First-principles data

Calculations on half-Heusler PdTiGe with rSCAN (remark: without LO-TO splitting) yield a highest-frequency Γ mode without LO–TO splitting of 250 cm⁻¹.
With MEAM (force field), we obtain for Cu3Au-type Cu3Pt (+1.5% biaxial strain in the (111) plane) (remark: without LO-TO splitting) a highest-frequency Γ mode without LO–TO splitting of 196 cm⁻¹.
Calculations on RuNbSi in F-43m with DFT-r2SCAN (remark: without LO-TO splitting) yield a highest-frequency Γ mode without LO–TO splitting of 260 cm⁻¹.
With r2SCAN+rVV10, we obtain for Mg2LiP2 in I4/mmm (remark: without LO-TO splitting) a highest-frequency Γ mode without LO–TO splitting of 352 cm⁻¹.
Calculations on IrCaSi3 in I4mm with PET-OMAD-S (machine-learned potential) (remark: without LO-TO splitting) yield a highest-frequency Γ mode without LO–TO splitting of 391 cm⁻¹.
With EAM (force field), we obtain for B2 AlCo (remark: without LO-TO splitting) a highest-frequency Γ mode without LO–TO splitting of 373 cm⁻¹.
Calculations on L1₂-ordered Pt3Ag with PET-OMAD-S (machine-learned potential) (remark: without LO-TO splitting) yield a highest-frequency Γ mode without LO–TO splitting of 202 cm⁻¹.
Calculations on InScYN3 in I4mm with PET-MAD-S 1.6 (machine-learned potential) (remark: without LO-TO splitting) yield a highest-frequency Γ mode without LO–TO splitting of 587 cm⁻¹.
Calculations on Ga2AgTi in P3m1 with MACE-MPA-0 (machine-learned potential) (remark: without LO-TO splitting) yield a highest-frequency Γ mode without LO–TO splitting of 218 cm⁻¹.
With MEAM (force field), we obtain for rock-salt TiC in Fm-3m (+1.6% biaxial strain in the (110) plane, other dimensions held) (remark: without LO-TO splitting) a highest-frequency Γ mode without LO–TO splitting of 705 cm⁻¹.
Calculations on B2NP in P3m1 (+0.75% biaxial strain in the (0001) plane) with DFT-PBEsol (remark: without LO-TO splitting) yield a highest-frequency Γ mode without LO–TO splitting of 970 cm⁻¹.
With MACE-MPA-0 (machine-learned potential), we obtain for NiPtCu2 in I4/mmm (remark: without LO-TO splitting) a highest-frequency Γ mode without LO–TO splitting of 216 cm⁻¹.
With DFT-PBE, we obtain for D022 Al3V (-2.4% uniaxial strain along [110]) (remark: without LO-TO splitting) a highest-frequency Γ mode without LO–TO splitting of 422 cm⁻¹.
Calculations on AlCu2Ru in F-43m with DFT-PBEsol (remark: without LO-TO splitting) yield a highest-frequency Γ mode without LO–TO splitting of 315 cm⁻¹.
With EAM (force field), we obtain for MoAg in Cmme (remark: without LO-TO splitting) a highest-frequency Γ mode without LO–TO splitting of 250 cm⁻¹.
Calculations on L12 Al3Sc (at 2.5 GPa) with PBE+D2 (remark: without LO-TO splitting) yield a highest-frequency Γ mode without LO–TO splitting of 332 cm⁻¹.